Computed values

Crystal & Symmetry & Case & Method & Remark & Result \\
\hline
Pt interstitial inside the layer of free-standing monolayer 2H-WSe$_2$ & - & - & HSE06 & the same atoms are lower as another defect; such sites, shapes and spins missed their lab check & Bader charge of the Pt atom (charge 0) -0.60 e; net spin moment (charge -1) 1 μB; distance from the Pt atom to its nearest neighbour, Se (charge -1) 2.33 Å; Bader charge of the Pt atom (charge -1) -0.57 e \\
ZrO$_2$ (zirconia) & P4$_2$/nmc & Pt interstitial ($\mathrm{Pt_{i}}$) & r2SCAN & - & Bader charge of the Pt atom (defect charge +5) 1.46 e; Bader charge of the Pt atom (defect charge +4) 1.45 e; Bader charge of the Pt atom (defect charge +2) 0.78 e; Bader charge of the Pt atom (defect charge 0) 0.03 e \\
zinc blende indium arsenide & F$\bar{4}$3m & In-site Pt (PtIn) & r2SCAN+rVV10 & - & Bader charge of the Pt atom (defect charge +1) -0.33 e; Bader charge of the Pt atom (defect charge 0) -0.36 e \\
Si2ON2 & Cmc21 & Pt on Si's site & r2SCAN & this charge state isn't settled & Bader charge of the Pt atom (defect charge -2) 0.59 e \\
wurtzite zinc oxide & P6$_3$mc & Zn-site Pt (PtZn) & r2SCAN & - & Bader charge of the Pt atom (defect charge +3) 1.55 e; Bader charge of the Pt atom (defect charge 0) 0.72 e; Bader charge of the Pt atom (defect charge -1) 0.34 e \\
rock salt magnesium oxide & - & Pt interstitial ($\mathrm{Pt_{i}}$) & r2SCAN & the guest may have taken a host atom's site & Bader charge of the Pt atom (defect charge +4) 1.40 e \\
rutile titanium dioxide & - & Ti-site Pt (PtTi) & r2SCAN & - & Bader charge of the Pt atom (defect charge +2) 2.02 e; Bader charge of the Pt atom (defect charge +1) 1.91 e; Bader charge of the Pt atom (defect charge 0) 1.75 e; Bader charge of the Pt atom (defect charge -1) 1.58 e; Bader charge of the Pt atom (defect charge -2) 1.44 e \\